DFT results

With PET-OMat-S (machine-learned potential), we obtain for ordered Zr0.5Ti0.5MoN [Pm] a lowest zone-centre optic mode frequency (negative when imaginary) of 129.9 cm^-1.
Calculations on AuInTe4 [C2/m] ((001) plane strained biaxially by +3%) with PBEsol yield a lowest zone-centre optic mode frequency (negative when imaginary) of -45.95 cm^-1.
Calculations on Cs5CuO2Te [P4/mmm] (under an applied pressure of 1 GPa) with r2SCAN+D3(BJ)-ATM yield a lowest zone-centre optic mode frequency (negative when imaginary) of 34.10 cm^-1.
Calculations on As2Rh2Sr [I4/mmm] (uniaxially strained by +3.6% along [001]) with r2SCAN yield a lowest zone-centre optic mode frequency (negative when imaginary) of 87.52 cm^-1.
With PET-OMAD-S (machine-learned potential), we obtain for ordered AlP0.25As0.5Sb0.25 [P-42m] a lowest zone-centre optic mode frequency (negative when imaginary) of 76.86 cm^-1, an isotropic average of the lattice thermal conductivity tensor at 300 K of 33.37 W m-1 K-1, a κ_L perpendicular to c at 300 K of 32.80 W m-1 K-1, a c-axis phonon thermal conductivity κ_ph at T = 300 K of 34.51 W m-1 K-1 and an isotopically pure lattice thermal conductivity κ_pure at 300 K, averaged over x, y and z of 33.91 W m-1 K-1.
With PBEsol, we obtain for AgCsH2I4 [I422] (in the unit cell of CsKH2I4) a lowest zone-centre optic mode frequency (negative when imaginary) of -74.51 cm^-1.
Calculations on ordered Sn0.5Ge0.5Se2 [C2/m] ((100) plane strained biaxially by +0.75%) with r2SCAN+D3(BJ) yield a lowest zone-centre optic mode frequency (negative when imaginary) of 69.57 cm^-1.
With PET-OMat-S (machine-learned potential), we obtain for Cd2CuInSe4 [Cm] a lowest zone-centre optic mode frequency (negative when imaginary) of 37.46 cm^-1.